Calculations on Ca6RuO8 (Fm-3m) with r2SCAN meta-GGA yield a Ca RMS displacement per axis at 0 K of 0.045 Å, a Ru RMS displacement per axis at 0 K of 0.031 Å and an O RMS displacement per axis at 0 K of 0.055 Å. With r²SCAN with spin–orbit coupling, we obtain for n-type conduction in rhombohedral AlNb3(PO4)6 (R3) (remark: The electrons are so heavy that they may hop rather than move in bands, which the calculation assumes) a maximum power factor divided by relaxation time at 300 K of 4.5 ×10¹⁰ W/(m K² s), a maximum power factor divided by relaxation time at 600 K of 4.7 ×10¹⁰ W/(m K² s) and a maximum power factor divided by relaxation time at 900 K of 4.7 ×10¹⁰ W/(m K² s). With r2SCAN meta-GGA, we obtain for rhombohedral Ti2Fe3Sb2 (R3m) (remark: may be too low, without LO-TO splitting) a phonon cutoff frequency of 290 cm^-1. Calculations on tetragonal BaCdAsF (P4/nmm) with r2SCAN meta-GGA yield a root mean square atomic displacement (F, ∥ c, 298 K) of 0.118 Å and a √⟨u_⊥c²⟩ of F at 298 K of 0.113 Å.